When Nb4C2SeSTe2 [Cm] is calculated with HSE03 (remark: doubtful: it includes the strain energy of another functional's geometry), the energy relative to the composition-weighted average of Nb₂CSTe and Nb₂CSeTe in their P3m1 forms is 0.108 meV per atom.